Computed values

1. Mn2Fe3 [C2/m], (100) surface plane, d_slab = 11.5 Å: DFT (PBEsol) (remark: doubtful) largest atomic spin magnetic moment 2.654 μB